First-principles data

Task: estimate the DFT-r2SCAN result for AgCuAl2Se4 (001) in I-42m (outermost layer Cu (out of AgCu), subsurface 2 Se, from the bulk band edges).
Answer: conduction band minimum below the vacuum level 3.83 eV

Task: estimate the DFT-r2SCAN result for LaAl3O6 (110) in C2/c (outermost layer 2 O, subsurface Al, from the bulk band edges).
Answer: conduction band minimum below the vacuum level 2.84 eV

Q: What does DFT-HSE06 give for Nd(NH2SO3)3·2H2O (010) in P-1 (outermost layer 3 H, subsurface NH2O, O, N, O, H, HSO, O, S, O and NHSO, from the bulk band edges) (remark: 4f levels left out)?
A: The conduction band minimum below the vacuum level is 0.61 eV.

Q: What does DFT-HSE06 give for C4H14Br4N2Pb (001) in P-1 (outermost layer half a plane of Pb, subsurface 2 Br, 2 H, 2 H and 2 N, from the bulk band edges)?
A: The conduction band minimum below the vacuum level is 2.18 eV.

Task: estimate the DFT-r2SCAN result for the (101) surface of Cu2FeGeSe4 in I-42m (ending in half a plane of Ge over Se, from the bulk band edges).
Answer: conduction band minimum below the vacuum level 4.88 eV

Q: What does DFT-HSE06 give for hexagonal LaBr3 (10-10) in P63/m (outermost layer Br, subsurface Br and La, from the bulk band edges)?
A: The conduction band minimum below the vacuum level is 3.24 eV.

Task: estimate the DFT-HSE06 result for the (10-10) surface of 10H-SiC in P3m1 (ending in Si2C2 (out of Si3C3) over Si4C4, from the bulk band edges).
Answer: conduction band minimum below the vacuum level 3.26 eV
In experiments on SiC (4H, P63mc), the electron affinity is 3.6 eV (300 K).

Q: What does r2SCAN+rVV10 give for CsDyZnSe3 (010) in Cmcm (outermost layer Cs, subsurface 2 Se, from the bulk band edges) (remark: 4f levels left out)?
A: The conduction band minimum below the vacuum level is 0.84 eV.

Task: estimate the DFT-HSE06 result for Ag2AlBO4 (100) in I-4 (outermost layer O, subsurface O, from the bulk band edges).
Answer: conduction band minimum below the vacuum level 4.14 eV

Q: What does DFT-HSE06 give for the (110) surface of Ag2MgFeF7 in Imma (ending in half a plane of F over F and F, from the bulk band edges)?
A: The conduction band minimum below the vacuum level is 4.31 eV.

Task: estimate the r2SCAN+rVV10 result for CsCuBr3 (001) in C2221 (outermost layer half a plane of CsBr, subsurface Br, from the bulk band edges).
Answer: conduction band minimum below the vacuum level 5.61 eV

Q: What does DFT-r2SCAN give for Ga4SnO8 (001) in C2/m (outermost layer O, subsurface Ga, from the bulk band edges)?
A: The conduction band minimum below the vacuum level is 5.46 eV.

Task: estimate the DFT-HSE06 result for calcite-type VBO3 (01-18) (outermost layer O, subsurface VBO, from the bulk band edges).
Answer: conduction band minimum below the vacuum level 3.82 eV

Task: estimate the DFT-r2SCAN result for Si2BAs (001) in I-42d (outermost layer BAs, subsurface 2 Si, from the bulk band edges).
Answer: conduction band minimum below the vacuum level 4.85 eV

Task: estimate the r2SCAN+U result for the (10-10) surface of BaCoO2 in P3121 (ending in CoO over Ba, from the bulk band edges).
Answer: conduction band minimum below the vacuum level 1.51 eV

Q: What does DFT-r2SCAN give for Cd2Si2AsP3 (001) in C2 (outermost layer half a plane of As, subsurface Cd, from the bulk band edges)?
A: The conduction band minimum below the vacuum level is 3.41 eV.

Task: estimate the DFT-HSE06 result for orthorhombic Cu2MnGeS4 (110) (outermost layer MnS, subsurface CuS, from the bulk band edges).
Answer: conduction band minimum below the vacuum level 3.64 eV

Task: estimate the DFT-r2SCAN result for brownmillerite Sr2In2O5 (010) (outermost layer half a plane of O, subsurface O, from the bulk band edges).
Answer: conduction band minimum below the vacuum level 4.19 eV

Task: estimate the r2SCAN+rVV10 result for YScTe3 (10-2) in P21/m (outermost layer Te, subsurface Te and Sc, from the bulk band edges).
Answer: conduction band minimum below the vacuum level 4.79 eV

Task: estimate the DFT-HSE06 result for clathrate-I Si (211) (outermost layer half a plane of Si, subsurface half a plane of Si, half a plane of Si and Si, from the bulk band edges).
Answer: conduction band minimum below the vacuum level 4.02 eV
When Si (Fd-3m) is measured, the electron affinity is 4 eV (298 K, rounded to two digits).

Task: estimate the DFT-HSE06 result for Hf2N2S (01-11) in P-3m1 (outermost layer N, subsurface Hf, from the bulk band edges).
Answer: conduction band minimum below the vacuum level 3.83 eV

Task: estimate the DFT-HSE06 result for Cs3InP2 (001) in P-1 (outermost layer Cs, subsurface Cs and Cs, from the bulk band edges).
Answer: conduction band minimum below the vacuum level 0.64 eV

Task: estimate the r2SCAN+U result for NiNb2O6 (100) in P42/mnm (outermost layer 3 O, subsurface NiNb2, from the bulk band edges).
Answer: conduction band minimum below the vacuum level 5.50 eV

Q: What does r2SCAN+rVV10 give for CuSeO4·5H2O (01-1) in P-1 (outermost layer O (out of O2H), subsurface H, OH, OH (out of O2H) and OH, from the bulk band edges)?
A: The conduction band minimum below the vacuum level is 4.98 eV.